In-Zn-O in the amorphous phase (In:Zn at. ratio 1:2), Zn atom (neighbours O at 1.94, 2.03, 2.08, 2.11 and 2.16 Å; nearest metal Zn at 2.68 Å; 2.79 Å from the defect) at interstitial H (charge +1; as a hydroxyl; nearest metals Zn at 2.2 Å, In at 2.5 Å, In at 2.7 Å, Zn at 2.8 Å and Zn at 2.9 Å) / r2SCAN ΔSCF (remark: not checked against measurements; a learned potential made the glass; without the cell's charged background, about 0.2 eV higher per unit of positive charge) / core-level Zn 2p binding-energy shift (relative to its element's mean in the defect-free film) -0.02 eV